First-principles data

At the r2SCAN meta-GGA level, Hf2SnSb3 [P-4m2] shows a Drude plasma energy ħΩ_p of 3.63 eV, an rms Fermi velocity ⟨v_F²⟩^(1/2) of 6.30 ×10⁵ m/s, a bulk resistivity × electron mean free path of 25.0 ×10⁻¹⁶ Ω m², a minimum unscreened plasma frequency of 2.19 eV, a largest principal plasma frequency of 4.17 eV and a ρλ along the most favorable axis of 19.8 ×10⁻¹⁶ Ω m².

According to r2SCAN meta-GGA, WNiIr2 [Pmmm] has a Drude plasma energy ħΩ_p of 5.50 eV, an rms Fermi velocity ⟨v_F²⟩^(1/2) of 4.30 ×10⁵ m/s, a bulk resistivity × electron mean free path of 7.70 ×10⁻¹⁶ Ω m², a minimum unscreened plasma frequency of 4.07 eV, a largest principal plasma frequency of 7.09 eV and a ρλ along the most favorable axis of 4.82 ×10⁻¹⁶ Ω m².

At the r2SCAN meta-GGA level, Ti2Rh2Cu2InAl [P-4m2] shows a Drude plasma energy ħΩ_p of 3.43 eV, an rms Fermi velocity ⟨v_F²⟩^(1/2) of 2.98 ×10⁵ m/s, a bulk resistivity × electron mean free path of 12.8 ×10⁻¹⁶ Ω m², a minimum unscreened plasma frequency of 3.36 eV, a largest principal plasma frequency of 3.55 eV and a ρλ along the most favorable axis of 12.8 ×10⁻¹⁶ Ω m².

According to r2SCAN meta-GGA, Zr2FeCo [P4/mmm] has a Drude plasma energy ħΩ_p of 4.86 eV, an rms Fermi velocity ⟨v_F²⟩^(1/2) of 5.47 ×10⁵ m/s, a bulk resistivity × electron mean free path of 11.9 ×10⁻¹⁶ Ω m², a minimum unscreened plasma frequency of 4.72 eV, a largest principal plasma frequency of 4.94 eV and a ρλ along the most favorable axis of 11.4 ×10⁻¹⁶ Ω m².

At the r2SCAN meta-GGA level, Y6Ni20P13 [P-6] shows a Drude plasma energy ħΩ_p of 2.01 eV, an rms Fermi velocity ⟨v_F²⟩^(1/2) of 1.95 ×10⁵ m/s, a bulk resistivity × electron mean free path of 26.4 ×10⁻¹⁶ Ω m², a minimum unscreened plasma frequency of 1.46 eV, a largest principal plasma frequency of 2.80 eV and a ρλ along the most favorable axis of 14.9 ×10⁻¹⁶ Ω m².

At the r2SCAN meta-GGA level, SrMg2InSi [I4mm] shows a Drude plasma energy ħΩ_p of 4.14 eV, an rms Fermi velocity ⟨v_F²⟩^(1/2) of 8.44 ×10⁵ m/s, a bulk resistivity × electron mean free path of 24.8 ×10⁻¹⁶ Ω m², a minimum unscreened plasma frequency of 2.54 eV, a largest principal plasma frequency of 4.74 eV and a ρλ along the most favorable axis of 19.2 ×10⁻¹⁶ Ω m².

According to r2SCAN meta-GGA, Ca2SnN [Cmcm] has a Drude plasma energy ħΩ_p of 4.12 eV, an rms Fermi velocity ⟨v_F²⟩^(1/2) of 9.00 ×10⁵ m/s, a bulk resistivity × electron mean free path of 29.6 ×10⁻¹⁶ Ω m², a minimum unscreened plasma frequency of 0.38 eV, a largest principal plasma frequency of 6.49 eV and a ρλ along the most favorable axis of 13.1 ×10⁻¹⁶ Ω m².

At the r2SCAN meta-GGA level, TiNb4V [P-1] shows a Drude plasma energy ħΩ_p of 4.77 eV, an rms Fermi velocity ⟨v_F²⟩^(1/2) of 3.40 ×10⁵ m/s, a bulk resistivity × electron mean free path of 7.92 ×10⁻¹⁶ Ω m², a minimum unscreened plasma frequency of 3.94 eV, a largest principal plasma frequency of 5.26 eV and a ρλ along the most favorable axis of 6.47 ×10⁻¹⁶ Ω m².

At the r2SCAN meta-GGA level, MnPd3 [I4/mmm] shows a Drude plasma energy ħΩ_p of 4.10 eV, an rms Fermi velocity ⟨v_F²⟩^(1/2) of 3.86 ×10⁵ m/s, a bulk resistivity × electron mean free path of 14.1 ×10⁻¹⁶ Ω m², a minimum unscreened plasma frequency of 4.09 eV, a largest principal plasma frequency of 4.13 eV and a ρλ along the most favorable axis of 13.7 ×10⁻¹⁶ Ω m².

According to r2SCAN meta-GGA, PuPt2Si2 [P4/nmm] has a Drude plasma energy ħΩ_p of 2.65 eV, an rms Fermi velocity ⟨v_F²⟩^(1/2) of 2.41 ×10⁵ m/s, a bulk resistivity × electron mean free path of 19.9 ×10⁻¹⁶ Ω m², a minimum unscreened plasma frequency of 1.53 eV, a largest principal plasma frequency of 3.06 eV and a ρλ along the most favorable axis of 15.7 ×10⁻¹⁶ Ω m².

According to r2SCAN meta-GGA, FeZn2Ga [I4/mmm] has a Drude plasma energy ħΩ_p of 3.12 eV, an rms Fermi velocity ⟨v_F²⟩^(1/2) of 3.90 ×10⁵ m/s, a bulk resistivity × electron mean free path of 22.7 ×10⁻¹⁶ Ω m², a minimum unscreened plasma frequency of 2.86 eV, a largest principal plasma frequency of 3.24 eV and a ρλ along the most favorable axis of 21.7 ×10⁻¹⁶ Ω m².

According to r2SCAN meta-GGA, Pd8SbP2 [C2/m] has a Drude plasma energy ħΩ_p of 4.06 eV, an rms Fermi velocity ⟨v_F²⟩^(1/2) of 5.53 ×10⁵ m/s, a bulk resistivity × electron mean free path of 17.5 ×10⁻¹⁶ Ω m², a minimum unscreened plasma frequency of 3.71 eV, a largest principal plasma frequency of 4.37 eV and a ρλ along the most favorable axis of 16.3 ×10⁻¹⁶ Ω m².

At the r2SCAN meta-GGA level, Ca5Pt3 [I4/mcm] shows a Drude plasma energy ħΩ_p of 2.44 eV, an rms Fermi velocity ⟨v_F²⟩^(1/2) of 3.89 ×10⁵ m/s, a bulk resistivity × electron mean free path of 34.3 ×10⁻¹⁶ Ω m², a minimum unscreened plasma frequency of 2.37 eV, a largest principal plasma frequency of 2.57 eV and a ρλ along the most favorable axis of 29.7 ×10⁻¹⁶ Ω m².

According to r2SCAN meta-GGA, Mo3Mn3Si2 [R32] has a Drude plasma energy ħΩ_p of 2.58 eV, an rms Fermi velocity ⟨v_F²⟩^(1/2) of 2.48 ×10⁵ m/s, a bulk resistivity × electron mean free path of 19.4 ×10⁻¹⁶ Ω m², a minimum unscreened plasma frequency of 2.58 eV, a largest principal plasma frequency of 2.59 eV and a ρλ along the most favorable axis of 19.0 ×10⁻¹⁶ Ω m².

At the r²SCAN+rVV10 level, Cu2SiTe4 [I-42m] shows a Drude plasma energy ħΩ_p of 3.30 eV, an rms Fermi velocity ⟨v_F²⟩^(1/2) of 4.33 ×10⁵ m/s, a bulk resistivity × electron mean free path of 21.6 ×10⁻¹⁶ Ω m², a minimum unscreened plasma frequency of 3.11 eV, a largest principal plasma frequency of 3.66 eV and a ρλ along the most favorable axis of 18.0 ×10⁻¹⁶ Ω m².

According to r2SCAN meta-GGA, Zr5Ru6Sn [Immm] has a Drude plasma energy ħΩ_p of 1.97 eV, an rms Fermi velocity ⟨v_F²⟩^(1/2) of 4.34 ×10⁵ m/s, a bulk resistivity × electron mean free path of 58.9 ×10⁻¹⁶ Ω m², a minimum unscreened plasma frequency of 1.85 eV, a largest principal plasma frequency of 2.17 eV and a ρλ along the most favorable axis of 49.2 ×10⁻¹⁶ Ω m².